Computed values

r²SCAN predicts that Ir2Ni15Y2 [R-3m] has a ρλ along the worst axis of 15.9 ×10⁻¹⁶ Ω m² and a transport spin polarization of 43 %.